Calculated properties

r2SCAN+rVV10 predicts that AgSn2Bi3 in P-3m1, No. 164 has a ΔEf of 0.06 eV per atom.
r2SCAN gives La2Th4O11 in Cm a ΔEf of -4.02 eV per atom.
r2SCAN gives La3NiAlS7 in P63 a ΔEf of -1.96 eV per atom.
r2SCAN predicts that TaMoO in P63/mmc, No. 194 has a ΔEf of -1.20 eV per atom.
r2SCAN+U gives Cu6B12O25 in C2, No. 5 a ΔEf of -2.08 eV per atom.
r2SCAN gives RbInGeCl6 in P3, No. 143 (spin polarization neglected) a ΔEf of -1.42 eV per atom.
r2SCAN+rVV10 gives VAu5BeSb3 in C2/m, No. 12 a ΔEf of -0.05 eV per atom.
r2SCAN+U predicts that Al3MoO6 in R-3, No. 148 has a ΔEf of -2.94 eV per atom.
r2SCAN predicts that La2Mo2O7 in Fd-3m, No. 227 has a ΔEf of -2.86 eV per atom.
HSE06 gives Al11As7Te6 in F-43m a ΔEf of -0.57 eV per atom.
Measurements on Mo2S3 (P21/m) find a formation enthalpy of -387 kJ/mol (298 K). rev-vdW-DF2 gives Mo2S3 (dimolybdenum trisulfide) in Fmm2, No. 42 a ΔEf of -0.29 eV per atom.
r2SCAN gives Sr2C in Fm-3m, No. 225 a ΔEf of 0.52 eV per atom.